- θ-tantalum nitride(11-20) surface, film thickness 4.4 Å: r2SCAN work function 4.31 eV [measured: TaN (phase not stated): work function = 4.3 eV (film, approximate, gate metal)]
- orthorhombic B2FeW2(100) surface (space group Immm), film thickness 7.9 Å: PBE work function 4.77 eV
- marcasite ruthenium diphosphide(100) surface, film thickness 7.7 Å: HSE06 (remark: doubtful: the step to a band edge, which was taken from another method's bands, may not hold here) work function 5.13 eV
- rhombohedral dibarium nitride(11-20) surface (space group R-3m), film thickness 3.9 Å: PBEsol work function 1.75 eV
- NiZr, film, in (001) orientation,, approximately 8 Å thick, with Pt on the outermost Ni sites: r2SCAN work function 4.24 eV
- orthorhombic AgMo4(010) surface (space group Fmmm), film thickness 4.4 Å: PBE work function 4.39 eV
- tetragonal BiSn(100) surface (space group I-4m2), film thickness 18.6 Å: PBEsol (remark: doubtful) work function 3.92 eV
- orthorhombic La3Pb7(100) surface (space group Cmmm), film thickness 9.5 Å: PBE+rVV10L work function 3.58 eV